compound  case  method  remark  result
isolated neutral Se–Te diatomic system  most stable electronic state found, E = 0 for the dissociated atoms  scalar-relativistic PBE0  not checked against measurements  E_int at R = 0.7 Å 872.3 eV; E_int at R = 0.8 Å 530.9 eV; E_int at R = 0.9 Å 326.1 eV; E_int at R = 1 Å 206.2 eV; E_int at R = 1.1 Å 134.3 eV; E_int at R = 1.2 Å 89.01 eV
gas-phase reaction BEt3 + H2O → BEt2(OH) + C2H6  -  ωB97M(2)//PBE0-D3(BJ)  not checked against measurements; the barrier from the reactants' complex may be much higher  apparent enthalpy barrier of the single step at 298 K, relative to infinitely separated reactants 88.4 kJ mol⁻¹
amorphous InGaZnO4  Ga atom (neighbours O at 1.85, 1.87, 1.89 and 1.95 Å; nearest metal Zn at 3.12 Å; 3.78 Å from the defect) at an O vacancy (charge +2; the missing O was bonded to 3 In and 1 Ga; nearest metals In at 2.2 Å, Ga at 2.2 Å, In at 2.4 Å, In at 2.9 Å and Zn at 3.5 Å)  LAK ΔSCF on r2SCAN geometries  not checked against measurements; a learned potential made the glass; without the cell's charged background, about 0.2 eV higher per unit of positive charge  ΔEB(Ga 2p) with respect to the pristine-film Ga average 0.90 eV
silicon vacancy on the silicon-terminated (210) face of RuSi in the CsCl structure  without reconstruction, thermodynamically most stable termination  r2SCAN  this method missed its lab check on pure metals' adatoms; this ideal face wouldn't be stable in equilibrium  migration energy barrier in the [001] direction 1.02 eV; diffusion activation energy Q = E_f + Em along [001], stoichiometric crystal at 300 °C 1.38 eV; diffusion barrier Em perpendicular to [001] 2.15 eV; activation energy Q for diffusion transverse to [001], formation plus migration, at exact stoichiometry and 300 °C 2.51 eV
the gas-phase dissociation SiMe3(NHtBu) → SiMe2(NHtBu) + CH3  -  ωB97M-V//ωB97X-D3(BJ)  not checked against measurements  bond dissociation energy (BDE) at 0 K 3.97 eV
Bi2Te3-type In₂Te₃  cell and coordinates from the r²SCAN meta-GGA  r2SCAN + spin-orbit coupling + Boltzmann transport with a constant relaxation time  the same calculation in r2SCAN missed its lab check on Hall coefficients for a constant mean free path; without dispersion, so weakly bound layers or chains may lie too far apart; so anisotropic that a polycrystal's value can lie far from the mean  ordinary low-field Hall coefficient RH for B ∥ a at 295 K (negative for electrons) -44.7 ×10⁻¹⁰ m³/C; low-field ordinary Hall coefficient RH at 295 K for B ∥ c -50.9 ×10⁻¹⁰ m³/C; ordinary ⟨RH⟩ (295 K, B → 0, orientation average) -46.7 ×10⁻¹⁰ m³/C
W(110), with half a layer of O in threefold hollows (2×1)  reaction HfCp(NMe2)3 → C11H22HfN3* + H* (by C-H scission, on the surface's metal atoms; HfCp(NMe2)3 = (cyclopentadienyl)tris(dimethylamido)hafnium), 1.13 nm² cell  r2SCAN+rVV10  crowded by its periodic images  dTS(C–H) of the bond cleaved in the reaction 1.57 angstrom; lower bound on the magnitude of the imaginary vibrational frequency at the transition state 1009 cm^-1
gas-phase reaction CH3C(NH)NH2 → CH3CN + NH3  -  rev-vdW-DF2//PBE0-D3(BJ)  the same calculation in ωB97M-V missed its lab check on main-group barriers  enthalpy barrier at 298 K for one step 243.6 kJ mol⁻¹